DFT results

MgSiB₄ (Cmmm, #65)
functional: TM
remark: doubtful: it includes the strain energy of another functional's geometry
energy per atom referenced to the P6/mmm atomic arrangement: -4.340 meV atom⁻¹